Calculated properties

VPu3Na3S8 [R-3m, No. 166] by r²SCAN → total DOS at the Fermi energy calculated with SOC 0.67 per eV per atom
Ba2MnPuSe5 [Cmc21] by r2SCAN+rVV10 → total DOS at the Fermi energy calculated with SOC 0.21 per eV per atom
Ga2Th [P6/mmm, No. 191] by r²SCAN → total DOS at the Fermi energy calculated with SOC 0.17 per eV per atom
AuYCaTe3 [C2/m, No. 12] by r2SCAN+rVV10 → total DOS at the Fermi energy calculated with SOC 0.04 per eV per atom
PaHI2 [P6_3/mmc, No. 194] by r2SCAN+rVV10 → total DOS at the Fermi energy calculated with SOC 0.06 per eV per atom
Au3Nb13 [Pmmm, No. 47] by r²SCAN → total DOS at the Fermi energy calculated with SOC 1.03 per eV per atom
SnPt6Ni2 [C2/m, No. 12] by r²SCAN → total DOS at the Fermi energy calculated with SOC 0.82 per eV per atom
Au9Pd2Mn [P4/mmm, No. 123] by r²SCAN → total DOS at the Fermi energy calculated with SOC 0.33 per eV per atom
Pt2CoS4 [Imma, No. 74] by r²SCAN → total DOS at the Fermi energy calculated with SOC 0.45 per eV per atom, spin-orbit-corrected cohesive energy E_coh 4.22 eV per atom
Au8Cr [I4/mmm, No. 139] by r²SCAN → total DOS at the Fermi energy calculated with SOC 0.30 per eV per atom
Pa3MgRb3S8 [R-3m, No. 166] by r2SCAN+rVV10 → total DOS at the Fermi energy calculated with SOC 0.63 per eV per atom
Sn2Pd9Ta [P4/mmm, No. 123] by r²SCAN → total DOS at the Fermi energy calculated with SOC 0.27 per eV per atom
Zn2Au7Ca2 [C2/m, No. 12] by r²SCAN → total DOS at the Fermi energy calculated with SOC 0.35 per eV per atom
AgAcLiGe2 [I-4m2, No. 119] by r²SCAN → total DOS at the Fermi energy calculated with SOC 0.26 per eV per atom
Zn3Au8 [C2/m, No. 12] by r²SCAN → total DOS at the Fermi energy calculated with SOC 0.24 per eV per atom
IrCo3 [P-6m2, No. 187] by r²SCAN → total DOS at the Fermi energy calculated with SOC 0.87 per eV per atom, spin-orbit-corrected cohesive energy E_coh 5.01 eV per atom
Y2CaTe3 [Immm, No. 71] by r2SCAN+rVV10 → total DOS at the Fermi energy calculated with SOC 0.44 per eV per atom
Au6Cu5Sb [P2/m, No. 10] by r²SCAN → total DOS at the Fermi energy calculated with SOC 0.29 per eV per atom
Pt5RhY6 [Immm, No. 71] by r²SCAN → total DOS at the Fermi energy calculated with SOC 0.42 per eV per atom, spin-orbit-corrected cohesive energy E_coh 5.80 eV per atom
ZrPaBr5 [P2_1/m, No. 11] by r2SCAN+rVV10 → total DOS at the Fermi energy calculated with SOC 0.14 per eV per atom
HfV2Se6 [C2/m] by r2SCAN+rVV10 → total DOS at the Fermi energy calculated with SOC 0.30 per eV per atom
Au5MnSb [P4/mmm, No. 123] by r²SCAN → total DOS at the Fermi energy calculated with SOC 0.42 per eV per atom
Sc3Ti2TaN6 [C2/m] by r²SCAN → total DOS at the Fermi energy calculated with SOC 0.33 per eV per atom, spin-orbit-corrected cohesive energy E_coh 6.76 eV per atom
Pt6Ca2Sb [C2/m, No. 12] by r²SCAN → total DOS at the Fermi energy calculated with SOC 0.54 per eV per atom